1. Cu3Au2Zn3 in Pmmm, No. 47: r2SCAN Bader volume averaged over Cu sites 12.1 Å³, Bader volume averaged over Au sites 19.3 Å³, Bader volume averaged over Zn sites 11.9 Å³
2. AgCd in Pm-3m, No. 221: r2SCAN formation energy per atom -0.07 eV atom⁻¹ [experiment: formation enthalpy = -10.9 kJ/mol (298 K)]
3. Cr5Rh in P4/mmm, No. 123: r2SCAN maximum ρλ over the transport axes 27.6 ×10⁻¹⁶ Ω m², transport spin polarization P_t 27 %
4. CaCuF6 in R-3m, No. 166: r2SCAN ħω_p 2.00 eV, root-mean-square Fermi velocity 2.87 ×10⁵ m/s, ρ_0λ product 35.8 ×10⁻¹⁶ Ω m², minimum plasma energy ħω_p 1.69 eV, max. plasma freq. 2.51 eV, resistivity scaling figure of merit ρλ for the best axis 24.2 ×10⁻¹⁶ Ω m²
5. RbOH·H2O in Cmc21, No. 36: HSE06 calculated minimum direct energy gap 6.20 eV, calculated energy gap including spin-orbit interaction 6.13 eV
6. BaNiPuS4 in P-1, No. 2: r2SCAN electron density-of-states effective mass 4.4 m_0, effective density of states at the conduction band edge at 300 K 2.3e+20 cm⁻³, separation between the lowest conduction band and the next one of the same spin 0.00 eV, hole effective mass 12 m_0, m*_DOS,h 11 m_0, N_V (300 K) 9.5e+20 cm⁻³
7. Sc3Ir2Si4 in C2/m, No. 12: r2SCAN maximum ρλ over the transport axes 41.4 ×10⁻¹⁶ Ω m²
8. ZnSbO2Cl in P21/m, No. 11: r2SCAN+rVV10 m*_DOS,h 1.5 m_0, N_V (300 K) 4.4e+19 cm⁻³, energy separation between the two highest valence bands 0.64 eV
9. LaMnNi4 in P-6m2: r2SCAN cell volume per atom 14.7 A^3/atom
10. CeYSeS in R3m, No. 160: r2SCAN unscreened free-electron (Drude) plasma energy 3.22 eV, position of the lowest plasmon resonance 2.87 eV, spectral width of the transmission window above the plasmon 0.00 eV, plasmonic quality factor −ε_1/ε_2 at 633 nm 0.79, solar absorptance at zero transmittance 42 %, light transmittance τ_v of a 10 nm layer 61 %
11. Y2RhGe3 in Pmm2, No. 25: r2SCAN Ge 4p PDOS per atom integrated over occupied states 2.9, centre of gravity of the occupied Ge 4p states with respect to the Fermi energy -3.30 eV
12. La2AgGa2 in C2/m, No. 12: r2SCAN maximum ρλ over the transport axes 39.7 ×10⁻¹⁶ Ω m²
13. TiFeGe in Pnma: r2SCAN Ti 3d PDOS per atom integrated over occupied states 3.0, centre of gravity of the occupied Ti 3d states with respect to the Fermi energy -1.99 eV, Fe 3d PDOS per atom integrated over occupied states 6.8, centre of gravity of the occupied Fe 3d states with respect to the Fermi energy -2.74 eV, Ge 4s PDOS per atom integrated over occupied states 1.4, centre of gravity of the occupied Ge 4s states with respect to the Fermi energy -9.68 eV
14. ScInSn in P21/c: r2SCAN magnitude of e²qQ/h at the In site 264 MHz, highest NQR transition frequency for In 41.0 MHz, principal component of the electric field gradient at the tin site -16.6 ×10²¹ V/m², tin electric field gradient (EFG) asymmetry parameter 0.95
15. Dion–Jacobson CsLaTa2O7: HSE06 calculated minimum direct energy gap 4.07 eV, calculated energy gap including spin-orbit interaction 3.84 eV, calculated lowest direct bandgap including spin-orbit interaction 4.02 eV
16. Y6In5Sn in Immm, No. 71: r2SCAN perceptual lightness L* 82, CIELAB red-green coordinate a* 0.00, CIE b* -1, C* (CIELAB color) 1